Relaxed structures from a DFT study of Mg at the Σ27 (115)[1-10] symmetric tilt grain boundary in fcc Cu

They can include metastable forms and reference structures, such as a clean host or a free molecule. Learned potentials proposed many of the starting structures, and made any amorphous part.

A slab (Cu215Mg), relaxed in r2SCAN with the first 30 atoms held:
216
Lattice="7.5851 0 0 0 13.1378 0 0 0 37.52" pbc="T T F"
Cu 1.266 6.223 17.369
Cu 3.794 6.223 17.369
Cu 6.323 6.223 17.369
Cu 1.266 12.188 17.697
Cu 3.794 12.188 17.697
Cu 6.323 12.188 17.697
Cu 0.002 4.132 17.846
Cu 2.53 4.132 17.846
Cu 5.058 4.132 17.846
Cu 1.266 9.626 17.923
Cu 3.794 9.626 17.923
Cu 6.323 9.626 17.923
Cu 0.002 1.092 18.563
Cu 2.53 1.092 18.563
Cu 5.058 1.092 18.563
Cu 0.002 7.661 18.952
Cu 2.53 7.661 18.952
Cu 5.058 7.661 18.952
Cu 1.266 3.057 19.593
Cu 3.794 3.057 19.593
Cu 6.323 3.057 19.593
Cu 0.002 10.701 19.669
Cu 2.53 10.701 19.669
Cu 5.058 10.701 19.669
Cu 1.266 5.619 19.819
Cu 3.794 5.619 19.819
Cu 6.323 5.619 19.819
Cu 1.266 12.792 20.146
Cu 3.794 12.792 20.146
Cu 6.323 12.792 20.146
Cu 2.51 5.338 6.497
Cu 5.039 5.338 6.497
Cu 7.567 5.338 6.497
Cu 1.25 9.746 7.048
Cu 3.778 9.746 7.048
Cu 6.307 9.746 7.048
Cu 2.513 2.809 7.163
Cu 5.042 2.808 7.162
Cu 7.57 2.808 7.163
Cu 1.254 0.561 7.468
Cu 3.782 0.561 7.467
Cu 6.311 0.561 7.467
Cu 1.248 7.221 7.539
Cu 3.777 7.221 7.539
Cu 6.305 7.221 7.539
Cu 2.514 11.553 8.203
Cu 5.042 11.553 8.203
Cu 7.57 11.553 8.203
Cu 1.247 4.645 8.42
Cu 3.776 4.645 8.42
Cu 6.304 4.645 8.42
Cu 2.515 8.924 8.935
Cu 5.043 8.924 8.935
Cu 7.572 8.924 8.935
Cu 1.247 2.263 9.217
Cu 3.775 2.263 9.216
Cu 6.304 2.263 9.217
Cu 2.514 6.476 9.625
Cu 5.042 6.476 9.625
Cu 7.571 6.476 9.625
Cu 1.25 13.014 9.819
Cu 3.778 13.015 9.819
Cu 6.306 13.014 9.819
Cu 1.255 10.635 10.335
Cu 3.783 10.635 10.335
Cu 6.312 10.635 10.334
Cu 2.514 4.002 10.492
Cu 5.042 4.002 10.492
Cu 7.571 4.002 10.492
Cu 1.254 8.226 10.974
Cu 3.783 8.226 10.974
Cu 6.311 8.226 10.974
Cu 2.516 1.518 11.255
Cu 5.045 1.518 11.255
Cu 7.573 1.518 11.255
Cu 1.256 5.776 11.681
Cu 3.785 5.776 11.681
Cu 6.313 5.776 11.681
Cu 2.52 12.276 11.889
Cu 5.049 12.275 11.889
Cu 7.577 12.275 11.889
Cu 2.525 9.915 12.443
Cu 5.053 9.915 12.443
Cu 7.582 9.915 12.443
Cu 1.258 3.223 12.523
Cu 3.786 3.223 12.523
Cu 6.314 3.223 12.523
Cu 2.526 7.497 12.996
Cu 5.054 7.497 12.996
Cu 7.582 7.497 12.996
Cu 1.256 0.789 13.369
Cu 3.785 0.789 13.37
Cu 6.313 0.789 13.369
Cu 2.527 4.986 13.67
Cu 5.056 4.986 13.67
Cu 7.584 4.986 13.671
Cu 1.262 11.584 14.013
Cu 3.791 11.584 14.012
Cu 6.319 11.584 14.013
Cu 1.266 9.149 14.482
Cu 3.794 9.149 14.482
Cu 6.323 9.149 14.482
Cu 2.526 2.527 14.6
Cu 5.054 2.527 14.6
Cu 7.582 2.527 14.6
Cu 1.267 6.679 14.953
Cu 3.796 6.679 14.953
Cu 6.324 6.679 14.953
Cu 2.523 0.13 15.627
Cu 5.052 0.13 15.627
Cu 7.58 0.13 15.627
Cu 1.264 4.364 15.724
Cu 3.793 4.364 15.724
Cu 6.321 4.364 15.724
Cu 0.001 10.746 16.031
Cu 2.529 10.746 16.031
Cu 5.057 10.746 16.031
Cu 0.005 8.187 16.425
Cu 2.534 8.187 16.425
Cu 5.062 8.187 16.425
Cu 1.263 2.101 16.737
Cu 3.791 2.101 16.737
Cu 6.319 2.101 16.737
Cu 1.263 8.668 20.78
Cu 3.791 8.668 20.781
Cu 6.319 8.668 20.78
Cu 0.006 1.617 21.09
Cu 2.534 1.617 21.09
Cu 5.063 1.617 21.09
Cu 0.001 4.176 21.486
Cu 2.529 4.176 21.485
Cu 5.057 4.176 21.485
Cu 1.266 10.932 21.79
Cu 3.793 10.932 21.79
Cu 6.321 10.932 21.79
Cu 2.524 6.698 21.89
Cu 5.052 6.698 21.889
Cu 7.581 6.698 21.891
Cu 1.269 0.108 22.562
Cu 3.797 0.107 22.562
Cu 6.325 0.108 22.562
Cu 2.525 9.097 22.919
Cu 5.055 9.097 22.919
Cu 7.583 9.096 22.917
Cu 1.267 2.577 23.033
Cu 3.795 2.577 23.033
Cu 6.323 2.577 23.033
Cu 1.263 5.012 23.503
Cu 3.791 5.011 23.503
Cu 6.319 5.012 23.503
Cu 0 11.553 23.843
Cu 2.529 11.552 23.845
Cu 5.057 11.553 23.845
Cu 1.257 7.358 24.147
Cu 3.785 7.356 24.144
Cu 6.314 7.358 24.147
Cu 2.527 0.923 24.52
Cu 5.055 0.923 24.519
Cu 7.583 0.924 24.519
Cu 1.256 9.793 24.999
Cu 3.787 9.791 24.994
Cu 6.318 9.793 25
Cu 2.526 3.342 25.072
Cu 5.055 3.341 25.071
Cu 7.583 3.342 25.071
Cu 2.521 5.705 25.625
Cu 5.049 5.705 25.625
Cu 7.578 5.705 25.622
Cu 1.256 12.341 25.836
Cu 3.786 12.341 25.84
Cu 6.316 12.341 25.836
Cu 2.52 8.085 26.26
Cu 5.043 8.085 26.26
Cu 7.574 8.086 26.262
Cu 1.254 1.648 26.541
Cu 3.784 1.65 26.542
Cu 6.313 1.648 26.542
Cu 2.511 10.566 27.024
Cu 5.048 10.566 27.024
Cu 7.572 10.572 27.046
Cu 1.254 4.062 27.174
Cu 3.784 4.067 27.172
Cu 6.314 4.062 27.174
Cu 1.248 6.44 27.692
Cu 3.778 6.444 27.699
Cu 6.307 6.439 27.691
Cu 2.511 13.038 27.899
Cu 5.046 13.038 27.899
Cu 7.571 13.033 27.903
Cu 1.26 8.825 28.295
Cu 3.777 8.828 28.311
Cu 6.295 8.824 28.295
Cu 7.572 2.35 28.578
Cu 2.515 2.366 28.57
Cu 5.045 2.366 28.57
Cu 1.232 11.214 29.138
Cu 3.776 11.201 29.066
Cu 6.32 11.215 29.138
Cu 2.514 4.974 29.307
Cu 5.043 4.974 29.307
Cu 7.571 4.971 29.308
Cu 1.25 0.651 29.975
Cu 3.777 0.693 29.968
Cu 6.302 0.65 29.975
Cu 1.267 7.104 30.044
Cu 6.305 7.103 30.044
Cu 3.786 7.127 30.053
Cu 7.571 9.29 30.323
Cu 2.504 9.39 30.369
Cu 5.053 9.39 30.369
Cu 1.251 3.164 30.47
Cu 3.779 3.183 30.469
Cu 6.307 3.164 30.471
Cu 2.565 11.939 30.997
Cu 4.985 11.938 30.997
Mg 7.567 11.831 31.415
